{"compound": "Al2CuNiIr2", "space_group": "P4mm, no. 99", "method": "mBEEF", "electronic density of states near the Fermi level (within about 0.4 eV) [states/eV per atom]": 0.522}
{"compound": "BaCaCuZn4Ge3", "space_group": "P-4m2", "method": "r²SCAN", "electronic density of states near the Fermi level (within about 0.4 eV) [states/eV per atom]": 0.308}